Simulation summary

1. SrBiS2F (P4/nmm): PBE+D3 formation energy per atom -1.88 eV atom⁻¹
2. potassium lanthanum tin oxide KLaSn2O6 (P4/mmm, #123), +1.5% biaxial strain in (001), no Poisson relaxation: MACE-MPA-0 (machine-learned potential) ΔE vs. the undeformed cell 6.276 meV atom⁻¹, direction-averaged in-plane stress σip (positive for tension) 4.646 GPa
3. bismuth sulfide Bi2S3, 2D form, biaxial strain ε∥ = +3.6%: DFT (PBEsol) frequency of the lowest Γ-point optical mode (negative values denote imaginary frequencies) 39.47 1/cm
4. MgZn3F8 (Immm): HSE06@PBE computed min. direct gap 6.861 eV